crystal, space group, system, theory, remark, result
Ge, -, Fe(i) center, DD-RSH-CAM, an unsure finite-size correction; a lower state may be missing; a charge may not be stable; this method missed its lab check on levels, zero-phonon line (ZPL) for electron capture at q = +2 0.45 eV; lattice relaxation energy for electron capture by the +2 charge state 0.06 eV; average phonon energy for electron capture in charge state +2 22 meV; lower bound on the Huang–Rhys factor S for electron capture in charge state +2 2.6; classical barrier height Eb for radiationless electron capture at defect charge +2 0.64 eV; luminescence band maximum for radiative capture of an electron by the defect with charge +2 0.39 eV
Si2ON2, Cmc21, interstitial Pt, r2SCAN with HSE06 band edges, a lower state may be missing, "zero-phonon line (ZPL) for electron capture at q = +1 4.10 eV; lattice relaxation energy for electron capture by the +1 charge state 1.54 eV; average phonon energy for electron capture in charge state +1 58 meV; classical barrier height Eb for radiationless electron capture at defect charge +1 1.07 eV; PL FWHM (300 K, electron capture, initial charge +1) 0.78 eV"
tetragonal TiBaO3, -, W(Ti) center, HSE06 hybrid DFT, the perfect host is probably unstable at 0 K, "zero-phonon energy for hole capture at a centre of charge +1 2.97 eV; reorganization energy for hole capture by the q = +1 defect 0.91 eV; average phonon energy for hole capture in charge state +1 79 meV; HR factor S, lower limit (h⁺ capture, charge state +1) 11.5; classical hole capture barrier from the configuration coordinate diagram (initial charge +1) 1.16 eV; emission maximum assuming radiative hole capture by a center of charge +1 2.05 eV"
GaP, -, Cu(Ga) center, r2SCAN with HSE06 band edges, this method missed its lab check on levels, "zero-phonon line (ZPL) for electron capture at q = -1 1.24 eV; lattice relaxation energy for electron capture by the -1 charge state 0.14 eV; average phonon energy for electron capture in charge state -1 32 meV; lower bound on the Huang–Rhys factor S for electron capture in charge state -1 4.3; classical barrier height Eb for radiationless electron capture at defect charge -1 2.23 eV; PL FWHM (300 K, electron capture, initial charge -1) 0.21 eV"